Compound & Symmetry & System & Theory & Remark & Energy of substitution [eV] \\
\hline
Mg2IrInO6 & #146 & Ni dopant on an Ir site, 1 in every 4 substituted & r2SCAN+rVV10 & not the ground state & 0.2 \\